Simulation summary

WC predicts that a neutral Ge monovacancy (VGe) in monoclinic GeSi5 (space group P2) (supercell of 48 atoms, under germanium-rich conditions) (remark: doubtful: it includes the strain energy of another functional's geometry) has a formation enthalpy of 3.26 eV. BLYP gives a neutral Ag vacancy in Sr3Ag2Ga7 (space group C2/m) (36-atom cell, from the pure elements) (remark: doubtful: it includes the strain energy of another functional's geometry) a formation enthalpy of -0.16 eV. SevenNet-l3i5 (machine-learned potential) predicts that a neutral Au vacancy in K2AuAgO4 (space group Amm2) (32-atom cell, from the pure elements) has a formation enthalpy of 3.43 eV. MACE-MPA-0+D3(BJ) (machine-learned potential) gives a neutral O interstitial defect (O_i) in trigonal HfTi2SnS8 (space group P3m1) (36-site supercell, all Δμ = 0 relative to the elemental phases) (remark: doubtful) a formation enthalpy of -1.12 eV. r2SCAN+SOC predicts that a neutral Au vacancy in PtPd9Au2 (space group P4/mmm) (24-atom cell, from the pure elements) (remark: doubtful: it includes the strain energy of another functional's geometry) has a formation enthalpy of 1.67 eV. HSE06 hybrid DFT predicts that a neutral Sn monovacancy (VSn) in monoclinic Cu2ZnSnO4 (space group C2/m) (32-site supercell, all Δμ = 0 relative to the elemental phases) (remark: doubtful: it includes the strain energy of another functional's geometry) has a formation enthalpy of 7.74 eV. DFT (PBEsol) predicts that a neutral Ge monovacancy (VGe) (next to 5 Ge, 2 Nb and 3 Ti) in orthorhombic TiNb2Ge6 (space group C222) (36-site supercell, all Δμ = 0 relative to the elemental phases) has a formation enthalpy of 2.20 eV. mBEEF gives a neutral Mo antisite on the Ag site (MoAg) in tetragonal Mo7Ag (space group P4/mmm) (supercell of 32 atoms, under molybdenum-rich conditions) (remark: doubtful: it includes the strain energy of another functional's geometry) a formation enthalpy of -0.01 eV.